F on O's site next to Zn on Al's site in α-Al2O3 in R-3c (in its lowest form at each charge) was studied in HSE06 (remark: not checked against measurements), where its hydrostatic strain-induced shift in formation energy for charge state q = -2 at ΔV/V = -1.5%, with EF at the valence band maximum equals 287 meV, its hydrostatic strain-induced shift in formation energy for charge state q = -2 at ΔV/V = +1.5%, with EF at the valence band maximum equals -294 meV, its E_form(ε_biax = -2%) − E_form(ε_biax = 0), (001) plane, q = -2, EF = EV equals 455 meV, its E_form(ε_biax = +2%) − E_form(ε_biax = 0), (001) plane, q = -2, EF = EV equals -1076 meV, its ΔE_form (-1% strain, uniaxial stress ∥ [100], q = -2, EF at VBM, most stable orientation) equals 61 meV and its ΔE_form (+1% strain, uniaxial stress ∥ [100], q = -2, EF at VBM, most stable orientation) equals -236 meV.
Within HSE06, B on Ga's site next to Sc on Ga's site in wurtzite GaN in P63mc (in its lowest form at each charge) (remark: not checked against measurements) is found to have a ΔEf (q = 0) at a hydrostatic volume change ΔV/V0 = -1.5% of -151 meV, a ΔEf (q = 0) at a hydrostatic volume change ΔV/V0 = +1.5% of 144 meV, a formation energy at -2% (001) biaxial strain relative to the unstrained crystal, q = 0 of -300 meV, a formation energy at +2% (001) biaxial strain relative to the unstrained crystal, q = 0 of 214 meV, an E_form(ε = -1%) − E_form(ε = 0), uniaxial σ ∥ [100], q = 0, lowest-energy orientation of -56 meV and an E_form(ε = +1%) − E_form(ε = 0), uniaxial σ ∥ [100], q = 0, lowest-energy orientation of 36 meV.